Calculated properties

* amorphous ternary oxide containing indium and gallium in a mole ratio of 2 to 1, Ga atom (bonded to 5 O; 2.40 Å from the defect) at interstitial H (charge -1; as a hydroxyl; nearest metals Ga at 2.4 Å, In at 2.6 Å, Ga at 2.8 Å, In at 3.0 Å and In at 3.1 Å): r2SCAN (remark: not checked against measurements; a learned potential made the glass; metals trap two of the electrons, and in HSE06 such forms are almost never as stable as charge +1; without the cell's charged background, about 0.2 eV higher per unit of positive charge; with the core hole its sign may differ) initial-state Ga 1s binding-energy shift (relative to its element's mean in the defect-free film) -0.21 eV, initial-state Ga 1s binding-energy shift (relative to the same atom without the defect) -0.13 eV
* C2H5 adsorbed on Rh(111) precovered with 1.9 (EtCp) per nm², 1.57 nm² cell: rev-vdW-DF2 (remark: this method missed its lab check on clean surfaces; the clean surface's cell may differ in width) change in adsorption energy from the clean surface (positive if weaker) 0.11 eV
* amorphous mixed oxide of indium, gallium and zinc in the atomic proportions 2:3:1, O atom (bonded to 1 In and 2 Ga; to 2 In and 2 Ga without the defect; 2.75 Å from the defect) at an O vacancy holding one H (charge +1; as H on metal; the missing O was bonded to 2 In and 2 Ga; nearest metals In at 2.1 Å, Ga at 2.2 Å, Ga at 2.4 Å, In at 2.5 Å and Zn at 2.9 Å): HSE06 on r²SCAN geometries (remark: such values missed their lab check; a learned potential made the glass) quadrupole coupling C_Q of ¹⁷O -4.11 MHz
* one Ca atom on free-standing pristine monolayer GaS, where it lands, in a periodic sheet of 64 atoms: HSE06+rVV10 on r²SCAN+rVV10 geometries highest filled level relative to the vacuum (on the atom's side) -4.38 eV, lowest empty level relative to the vacuum (on the atom's side) -2.43 eV
* solid Ta(C5H15N2Si)(NtBu)(NMe2)2 (C5H15N2Si has SMILES CN(C)[N-][Si](C)(C)C), crystalline molecular solid, P21/c symmetry, primitive-cell Z = 8: r²SCAN+rVV10//rev-vdW-DF2 (remark: the same calculation in rev-vdW-DF2 missed its lab check on differences between like compounds) static sublimation energy (no vibrations) 118.4 kJ/mol, sublimation enthalpy at 298 K (estimated as the static energy minus 2RT) 113.4 kJ/mol
* Mg diffusion along the coincidence interface of Rh(111) with Ti-terminated TiN(111), matched at 16:13 surface cells, rotated by 13.9°, TiN strained by -0.4% and -0.4%: RPBE (remark: the same calculation in r2SCAN missed its lab check; an idealized interface; metastable, as the host can rebuild around the defect) activation energy including any defect formation (along [-101]) 2.96 eV, activation energy including any defect formation (along [1-21]) 2.96 eV, activation energy in the easiest direction minus the bulk's -0.35 eV, activation energy in the easiest direction minus the bulk's, plus the segregation energy -0.50 eV
* amorphous ternary oxide containing gallium and zinc in a mole ratio of 1 to 1, Ga atom (bonded to 4 O; 3.92 Å from the defect) at an O vacancy (charge 0; the missing O was bonded to 2 Ga and 1 Zn; nearest metals Ga at 1.4 Å, Zn at 1.8 Å, Ga at 2.0 Å, Zn at 3.1 Å and Zn at 3.2 Å): r2SCAN (remark: not checked against measurements; a learned potential made the glass; with the core hole its sign may differ) initial-state Ga 1s binding-energy shift (relative to its element's mean in the defect-free film) -0.38 eV, initial-state Ga 1s binding-energy shift (relative to the same atom without the defect) 0.03 eV
* alpha-Al2O3 in R-3c, Mg on Al's site next to Mg on Al's site, charge +1, spin 3/2, about C1 symmetry, nucleus: O with 3 Al at 1.86 to 2.19 Å and 1 Mg at 1.97 Å, 2.95 Å from the atom with the most spin: HSE06 (remark: the ground state is unsure) principal ¹⁷O hyperfine value (smallest in size) 22.1 MHz, principal ¹⁷O hyperfine value (middle in size) 22.4 MHz, principal ¹⁷O hyperfine value (largest in size) -85.0 MHz, core-polarization part of the isotropic ¹⁷O hyperfine coupling 30.0 MHz